Calculated properties

According to HSE06//r2SCAN+rVV10, NH2/NH3-terminated AlN(0001) (3:1, one ligand on every top Al) after HF adsorption at 6.0 nm⁻² (surface unit cell of 1.00 nm²) (remark: the polar slab has an unscreened field) has a highest occupied state of the slab's upper half relative to the vacuum level of -5.77 eV and a lowest unoccupied state in the upper half of the slab, referenced to the vacuum level of -0.79 eV.

At the HSE06//r2SCAN+rVV10 level, hydroxylated m-HfO2(001) (7.6 bridging OH nm⁻²) after exchange of 0.9 OH nm⁻² for F (surface unit cell of 1.05 nm²) shows a highest occupied state of the slab's upper half relative to the vacuum level of -7.99 eV and a lowest unoccupied state in the upper half of the slab, referenced to the vacuum level of -2.01 eV.

At the r2SCAN+rVV10 level, β-Si3N4(10-10) with 6.8 HF/nm² adsorbed on the bare surface (surface unit cell of 1.32 nm²) (remark: a rebuilt layer, which a real surface needn't reach) shows a highest occupied state of the slab's upper half relative to the vacuum level of -6.22 eV and a lowest unoccupied state in the upper half of the slab, referenced to the vacuum level of -1.33 eV.

According to HSE06//r2SCAN+rVV10, initially bare MgO(100), after replacing 8.5 O per nm² by 2 F each (1.41 nm² cell) (remark: a rebuilt layer, which a real surface needn't reach) has a highest occupied state of the slab's upper half relative to the vacuum level of -8.29 eV and a lowest unoccupied state in the upper half of the slab, referenced to the vacuum level of -1.41 eV.